formula; symmetry; case; functional; result
La2Pt3PdSn2 intermetallic; #156; -; r²SCAN; density of states within about 0.4 eV of the Fermi level 0.565 states/eV per atom
magnesium vanadium oxide MgV2O4; #160; neutral Mg vacancy defect (6-fold site), 28-atom cell; HSE; "density of states within about 0.4 eV of the Fermi level 0.083 states/eV per atom; spin polarisation near the Fermi level 100 %; net spin moment of the cell 14 μB; largest spin moment on one atom 1.626 μB"
Y4RuIr2; R-3m; neutral Ir interstitial, 28-atom cell; GGA-PBEsol; density of states within about 0.4 eV of the Fermi level 0.475 states/eV per atom
Mg5PdAl; P4/mmm; Sn substituting for Mg (14-fold site), 1 in 20; GGA-PBEsol; density of states within about 0.4 eV of the Fermi level 0.345 states/eV per atom
ordered W0.75Mo0.25Mn2; #156; neutral W-on-Mn antisite (site 1 of 4), 36-atom cell; HSE; density of states within about 0.4 eV of the Fermi level 0.829 states/eV per atom
WCo2Ni intermetallic; #123; -; optB88-vdW; density of states within about 0.4 eV of the Fermi level 0.856 states/eV per atom
calcium nickel silicide CaNi4Si6; #121; Sb atom occupying a Si lattice site (8-fold site), 1 in 18; r2SCAN+SOC; density of states within about 0.4 eV of the Fermi level 0.339 states/eV per atom
HfZrNbS6; -; sheet; HSE; density of states within about 0.4 eV of the Fermi level 0.375 states/eV per atom
lanthanum iridium gallium silicide La2Ir4GaSi3; #115; neutral Ga-on-Si antisite (5-fold site), 30-atom cell; r2SCAN+SOC; density of states within about 0.4 eV of the Fermi level 0.502 states/eV per atom
LuPdSn; P31m; neutral Lu interstitial, 27-atom cell; HSE; density of states within about 0.4 eV of the Fermi level 0.298 states/eV per atom
La4AgZn3; P4/mmm; Y substituting for La (next to 4 Ag, 6 La and 4 Zn), 1 in 16; HSE03; density of states within about 0.4 eV of the Fermi level 0.841 states/eV per atom
P2SiZr; #1; -; BEEF-vdW; density of states within about 0.4 eV of the Fermi level 0.097 states/eV per atom
TaIr intermetallic; #51; W atom occupying an Ir lattice site (site 1 of 2), 16.7% W; GGA-PBEsol; density of states within about 0.4 eV of the Fermi level 0.727 states/eV per atom
TaNb2Cd2 intermetallic; #139; -; GGA-PBEsol; "density of states within about 0.4 eV of the Fermi level 0.654 states/eV per atom; energy of mixing from Ta3Cd2 and Nb3Cd2 in the I4/mmm structure -5.344 meV/atom"
La3Co2Ni4 intermetallic; #12; Y atom occupying a La lattice site (site 2 of 2), 1 in 9; DFT-LDA; density of states within about 0.4 eV of the Fermi level 0.956 states/eV per atom
lanthanum nickel phosphide LaNiP; #194; Zn atom occupying a Ni lattice site, 1 in 12; HSE; density of states within about 0.4 eV of the Fermi level 0.386 states/eV per atom